{"formula": "Ga at the (10-12)[1-210] symmetric tilt grain boundary of hcp Ru", "case": "solute on the Ru site 1.9 Å away from the interface plane, boundary area of 0.69 nm² per solute atom", "xc": "r²SCAN", "remark": "this method missed its lab check", "segregation energy from a substitutional site in bulk Ru (negative if bound) [eV]": -0.26}